Simulation summary

Within PBE, HfTiV2O8 [C222] (-1.5% biaxial strain in the (010) plane, other dimensions held) is found to have a N(E) within ~0.4 eV of E_F of 0.404 states/eV per atom, a DOS spin polarization near E_F of 92.82 % and a maximum local spin moment of 0.966 μB.

Within PBEsol, Ga3Al3N5P [Cm] (biaxially strained by -1.5% in the (001) plane) (remark: doubtful) is found to have a N(E) within ~0.4 eV of E_F of 0.023 states/eV per atom.

Within PBEsol, Ba2FeNbO6 [P4/mmm] (P4/mmm order with 67% unlike pairs) is found to have a N(E) within ~0.4 eV of E_F of 0.187 states/eV per atom, a DOS spin polarization near E_F of -40.41 %, a maximum local spin moment of 3.433 μB and an E − E(P4/mmm order, 33% unlike pairs) of 1.001 meV atom⁻¹.

C14 TiZn2 [P63/mmc] (-3% biaxial strain in the (0001) plane) was studied in optB86b-vdW (remark: doubtful), where its N(E) within ~0.4 eV of E_F equals 1.087 states/eV per atom.

HfZrAlN3 [P3m1] was studied in r2SCAN, where its N(E) within ~0.4 eV of E_F equals 0.163 states/eV per atom.

Sn5SbAs6 [Cm] was studied in PBE, where its N(E) within ~0.4 eV of E_F equals 0.413 states/eV per atom.

Within PBEsol, ScMn6Sn3Si3 [P-6m2] (biaxially strained by +2.4% in the (0001) plane) is found to have a N(E) within ~0.4 eV of E_F of 0.586 states/eV per atom, a DOS spin polarization near E_F of 3.23 %, a maximum local spin moment of 2.081 μB, an energy difference ΔE with respect to the unstrained lattice of 14.17 meV atom⁻¹ and an average in-plane stress (σ_xx + σ_yy)/2 (tensile > 0) of 6.392 GPa.

Within PBEsol, Co6TiSiGe5 [P6mm] ([0001] axis strained by +1.5%, remaining dimensions unchanged) is found to have a N(E) within ~0.4 eV of E_F of 0.785 states/eV per atom, a DOS spin polarization near E_F of -0.76 %, a maximum local spin moment of 0.231 μB, an energy difference ΔE with respect to the unstrained lattice of 3.510 meV atom⁻¹ and a σ (uniaxial, tension positive) of 6.171 GPa.

W6AlSiC4 [P-6m2] was studied in PBE, where its N(E) within ~0.4 eV of E_F equals 0.607 states/eV per atom.

WMoN2 [Pnnm] was studied in AM05 (remark: doubtful: the cells may differ in a second way, such as a distortion that only some of them made, so their differences needn't come from the stated change), where its N(E) within ~0.4 eV of E_F equals 0.453 states/eV per atom.

Within PBE, Hf2TiC3 [P2/m] (biaxially strained by -3.6% in the (001) plane) is found to have a N(E) within ~0.4 eV of E_F of 0.144 states/eV per atom.

TaCo2Al [P4/mmm] (NSP calculation) was studied in r2SCAN, where its N(E) within ~0.4 eV of E_F equals 0.925 states/eV per atom and its total energy with respect to the ferromagnetically initialised solution equals 269.3 meV per Co atom.

PdCo [P3m1] was studied in LDA, where its N(E) within ~0.4 eV of E_F equals 1.119 states/eV per atom, its DOS spin polarization near E_F equals -55.81 % and its maximum local spin moment equals 1.917 μB. Experiment gives PdCo (phase not stated) an ordered moment of 2 μB (for Co, neutron diffraction).

Within r2SCAN, Ba3ZrTi2Se9 [P4mm] (biaxially strained by +2.4% in the (100) plane) is found to have a N(E) within ~0.4 eV of E_F of 0.164 states/eV per atom.

Mn2CoNi [Pmmm] was studied in WC, where its N(E) within ~0.4 eV of E_F equals 1.298 states/eV per atom and its maximum local spin moment equals 2.366 μB.

Within rev-vdW-DF2, SiMo4Ge7 [Pm] (biaxially strained by -0.5% in the (001) plane) is found to have a N(E) within ~0.4 eV of E_F of 0.149 states/eV per atom, an energy difference ΔE with respect to the unstrained lattice of 0.730 meV atom⁻¹ and an average in-plane stress (σ_xx + σ_yy)/2 (tensile > 0) of -1.647 GPa.

TaMo3S8 [Imm2] (+0.5% [010] uniaxial strain) was studied in PBE+D3(BJ), where its N(E) within ~0.4 eV of E_F equals 0.230 states/eV per atom, its energy difference ΔE with respect to the unstrained lattice equals 0.024 meV atom⁻¹ and its σ (uniaxial, tension positive) equals 0.337 GPa.

Within LDA, spinel CoNi2S4 [Fd-3m] (at 12 GPa) is found to have a N(E) within ~0.4 eV of E_F of 0.447 states/eV per atom.

Ge5C [P-62m] was studied in LDA, where its N(E) within ~0.4 eV of E_F equals 0.050 states/eV per atom.

Within PBE+D3(BJ), Mo3ReS8 [P-6m2] (+2.4% biaxial strain in the (0001) plane) (remark: doubtful) is found to have a N(E) within ~0.4 eV of E_F of 0.281 states/eV per atom.

Within r2SCAN+rVV10, TiMo2Co2Si3 [Cmcm] (at 4 GPa) is found to have a N(E) within ~0.4 eV of E_F of 0.408 states/eV per atom.

Within PBE, Ni5AgIn6 [Pmmm] (+1.5% shear deformation between [100] and [010]) is found to have a N(E) within ~0.4 eV of E_F of 0.530 states/eV per atom, an energy difference ΔE with respect to the unstrained lattice of 0.400 meV atom⁻¹ and a shearing stress of 0.504 GPa.

Within PBE, δ-MoN [P63mc] (-3% [0001] uniaxial strain) is found to have a N(E) within ~0.4 eV of E_F of 0.376 states/eV per atom.

Within PBE, AlTaC2 [P3m1] is found to have a N(E) within ~0.4 eV of E_F of 0.100 states/eV per atom.